According to PBE0, Al4 S1 Se2 Te1 (P3m1) (ε$_{biax}$ = -0.75% in the (0001) plane) has a computed band gap of 1.88 eV.